HSE06 predicts that TaTiPt10 in Pmmm has a theoretical band-gap energy of 0.00 eV.
HSE06+D3(BJ) predicts that monoclinic C₆N₆Se₃ in P2₁/m, monoclinic has a theoretical band-gap energy of 0.93 eV.
HSE06 predicts that trigonal Hf₂CoCu₃Al₂ in P3m1, trigonal (+0.8% uniaxial deformation along [112̄0]) has a theoretical band-gap energy of 0.00 eV.
PBEsol predicts that tetragonal ScAgOSe in P4/nmm, tetragonal has a theoretical band-gap energy of 1.06 eV.
v2-sregTM predicts that MoWCo4Ni2 in Cmmm (+2.4% biaxial strain in the (010) plane, other dimensions held) has a theoretical band-gap energy of 0.00 eV.
HSE12s gives NaCl-type mercury(II) sulfide a theoretical band-gap energy of 0.00 eV. Experiment gives HgS (P3121) a band gap of 2.1 eV (red form).
HSE06 predicts that rhombohedral Ti₂Te₃ in R3̄, rhombohedral (biaxially strained by -3% in the (101̄0) plane) has a theoretical band-gap energy of 0.00 eV.
HISS gives Ni12AlP3 in P4/mmm (at 12 GPa) a theoretical band-gap energy of 0.00 eV.
HISS predicts that triclinic CrPtF₆ in P1̄, triclinic (in the ferromagnetic phase) has a theoretical band-gap energy of 4.20 eV.
r2SCAN gives monoclinic Ca₂RuAsO₆ in C2/m, monoclinic a theoretical band-gap energy of 0.00 eV.
r2SCAN+D3(BJ) predicts that tetragonal sulfurous anhydride (SO₂) in I4₁/amd, tetragonal has a theoretical band-gap energy of 0.00 eV.
PBEsol+DMFT predicts that Hf2Ir2Co2InGa in P-4m2 (P-4m2 order with 33% unlike pairs) has a theoretical band-gap energy of 0.00 eV.